Simulation summary

trigonal Ti₆ZnAs₂ (P31m, No. 157), Ti_{Zn}×, supercell size: 54 atoms; HSE06; density of states within about 0.4 eV of the Fermi level 0.521 states/eV per atom
tetragonal AlB₄N₅ (I-4, No. 82), V_{N}× (3-fold site), supercell size: 30 atoms; rSCAN; computed widest gap near the Fermi level 2.053 eV; computed gap between filled and empty levels 1.061 eV
monoclinic TaNbNi₂Al₄ (Cm, No. 8); HSE06 (remark: doubtful: it includes the strain energy of another functional's geometry); formation energy -0.2 eV/atom
orthorhombic ScPtGa (Pnma, No. 62), (010) surface, d_slab = 8.7 Å; PET-MAD-S 1.6 (machine-learned potential); surface energy 1.7 J/m2
tetragonal Ag₂CuGa₂ (I4mm, No. 107); HSE06; computed band gap 0.0 eV
rhombohedral Sr₂AsCl (R-3m, No. 166); GW (G0W0@r2SCAN); computed band gap 2.3 eV
trigonal SrH₂S₂ (P-3m1, No. 164), two-dimensional (2D) nanosheet, 4-layer slab; BEEF-vdW; electron effective mass 0.46 m_e
Ba2ZrTiN4 (P4mm); HSE06; computed widest gap near the Fermi level 1.847 eV; computed gap between filled and empty levels 1.847 eV
tetragonal V₅B₂Ge (I4/mcm, No. 140), Bᵢ×, relative to the pure elements, supercell of 32 atoms; SOGGA11 (remark: doubtful: it includes the strain energy of another functional's geometry); formation energy 1.8 eV
tetragonal HfMoO₄ (I4₁/amd, No. 141), (110) surface, d_slab = 3.5 Å; PBEsol; largest spin moment on one atom 1.172 μB
trigonal Hf₃TaSe₈ (P-3m1, No. 164), V_{Hf}× (site 2 of 2), relative to the pure elements, supercell of 36 atoms; r2SCAN+D3(BJ); formation energy 8.2 eV
orthorhombic CoAsO₄ (Imma, No. 74), (110) surface, d_slab = 4.0 Å; r²SCAN; computed band gap 1.4 eV